Computed values

compound	space group	case	functional	ionisation energy [eV]
Ge2Sb2SeTe4	Cm	(010) surface, 11.8 Å film	r2SCAN	4.79